DFT results

Cr<sub>2</sub>SiO<sub>5</sub> in P-1 (temperature: 600) was studied in Boltzmann equation in r²SCAN (remark: without scattering by spins), where its average lattice thermal conductivity at 600 K (r2SCAN) equals 14.0 W m-1 K-1, its r2SCAN BTE phonon thermal conductivity κ<sub>ph</sub> in the direction of poorest heat conduction at 600 K equals 13.04 W m-1 K-1 and its κ<sub>L</sub>,max/κ<sub>L</sub>,min at 600 K (r2SCAN, BTE) equals 1.21.
Within Boltzmann equation in r²SCAN, ThSiO<sub>4</sub> in P2<sub>1</sub>/c (temperature: 600) is found to have an average lattice thermal conductivity at 600 K (r2SCAN) of 2.2 W m-1 K-1, a r2SCAN BTE phonon thermal conductivity κ<sub>ph</sub> in the direction of poorest heat conduction at 600 K of 1.96 W m-1 K-1, a κ<sub>L</sub>,max/κ<sub>L</sub>,min at 600 K (r2SCAN, BTE) of 1.32, a mean ratio of phonon line width to phonon frequency at 600 K (DFT-BTE, r2SCAN) of 3.90 % and an off-diagonal fraction κ<sub>OD</sub>/κ<sub>L</sub> at 600 K (BTE, r2SCAN) of 26.00 %.
Within Boltzmann equation in r²SCAN, TaAcO<sub>4</sub> in P2<sub>1</sub>/c (temperature: 600) is found to have an average lattice thermal conductivity at 600 K (r2SCAN) of 1.05 W m-1 K-1, a r2SCAN BTE phonon thermal conductivity κ<sub>ph</sub> in the direction of poorest heat conduction at 600 K of 0.91 W m-1 K-1, a κ<sub>L</sub>,max/κ<sub>L</sub>,min at 600 K (r2SCAN, BTE) of 1.25, a mean ratio of phonon line width to phonon frequency at 600 K (DFT-BTE, r2SCAN) of 7.70 % and an off-diagonal fraction κ<sub>OD</sub>/κ<sub>L</sub> at 600 K (BTE, r2SCAN) of 68.00 %.
Within Boltzmann equation in r²SCAN, WNb<sub>2</sub>La<sub>2</sub>SrO<sub>12</sub> in C2/c (temperature: 600) is found to have an average lattice thermal conductivity at 600 K (r2SCAN) of 1.18 W m-1 K-1, a r2SCAN BTE phonon thermal conductivity κ<sub>ph</sub> in the direction of poorest heat conduction at 600 K of 1.13 W m-1 K-1, a κ<sub>L</sub>,max/κ<sub>L</sub>,min at 600 K (r2SCAN, BTE) of 1.10, a mean ratio of phonon line width to phonon frequency at 600 K (DFT-BTE, r2SCAN) of 7.64 % and an off-diagonal fraction κ<sub>OD</sub>/κ<sub>L</sub> at 600 K (BTE, r2SCAN) of 63.30 %.
Within Boltzmann equation in r²SCAN, stishovite (SiO<sub>2</sub>) in P4<sub>2</sub>/mnm (temperature: 600) is found to have an average lattice thermal conductivity at 600 K (r2SCAN) of 34.8 W m-1 K-1, a r2SCAN BTE phonon thermal conductivity κ<sub>ph</sub> in the direction of poorest heat conduction at 600 K of 26.72 W m-1 K-1, a κ<sub>L</sub>,max/κ<sub>L</sub>,min at 600 K (r2SCAN, BTE) of 1.91, a mean ratio of phonon line width to phonon frequency at 600 K (DFT-BTE, r2SCAN) of 1.20 % and an off-diagonal fraction κ<sub>OD</sub>/κ<sub>L</sub> at 600 K (BTE, r2SCAN) of 2.00 %.
Within Boltzmann equation in r²SCAN, Al<sub>2</sub>CaBa<sub>2</sub>O<sub>6</sub> in R-3m (temperature: 600) is found to have an average lattice thermal conductivity at 600 K (r2SCAN) of 1.23 W m-1 K-1, a r2SCAN BTE phonon thermal conductivity κ<sub>ph</sub> in the direction of poorest heat conduction at 600 K of 1.10 W m-1 K-1, a κ<sub>L</sub>,max/κ<sub>L</sub>,min at 600 K (r2SCAN, BTE) of 1.18, a mean ratio of phonon line width to phonon frequency at 600 K (DFT-BTE, r2SCAN) of 7.20 % and an off-diagonal fraction κ<sub>OD</sub>/κ<sub>L</sub> at 600 K (BTE, r2SCAN) of 52.00 %.